Computed values

| formula | space group | case | functional | remark | result |
|---|---|---|---|---|---|
| PtCl2Br2 | P-1 | Te_Br defect, 1 of 14 replaced | DFT-LDA | - | net spin magnetisation per cell 0.998 μ_B; largest atomic spin magnetic moment 0.341 μ_B |
| silver mercury aluminum telluride (AgHg2AlTe4) | I-42m | Au_Hg defect, 1 of 8 replaced | sX-LDA | doubtful | net spin magnetisation per cell 1 μ_B |
| Sr2In4O7N | P1 | close pair | r²SCAN | - | net spin magnetisation per cell 2 μ_B; largest atomic spin magnetic moment 0.785 μ_B; pair binding energy (negative = bound) -0.025 eV |
| wurtzite MgSe | P63mc | Si substituting for Se, 1 in 36 | GGA-PBEsol | - | net spin magnetisation per cell 2 μ_B; largest atomic spin magnetic moment 0.720 μ_B |
| magnesium indium selenide (MgIn2Se4) | P-42m | As_Se defect, 1 of 16 replaced | r2SCAN+D4 | - | net spin magnetisation per cell 1 μ_B; largest atomic spin magnetic moment 0.493 μ_B |
| sodium calcium chromium hydride (NaCaCrH6) | F-43m | Va_Cr (q = 0) defect, 36-atom supercell | vdW-DF | - | net spin magnetisation per cell 8 μ_B; largest atomic spin magnetic moment 2.549 μ_B |
| sodium barium gallium fluoride (NaBaGaF6) | P312 | Pb_Na defect, 1 of 6 replaced | r2SCAN+rVV10 | - | net spin magnetisation per cell 1 μ_B; largest atomic spin magnetic moment 0.186 μ_B |
| calcium thorium iodide (CaThI6) | R-3 | Ca_Th (q = 0) defect, 32-atom supercell | r²SCAN | - | net spin magnetisation per cell 2 μ_B; largest atomic spin magnetic moment 0.208 μ_B |